| Compound | Symmetry | Case | Method | Average carrier speed at the Fermi level [×10⁵ m/s] |
|---|---|---|---|---|
| rock-salt TiC | Fm-3m | r2SCAN structure | DFT (PBEsol) | 6.14 |
| Pt5CdAs | P4/mmm | r2SCAN structure | r2SCAN with spin–orbit coupling | 5.30 |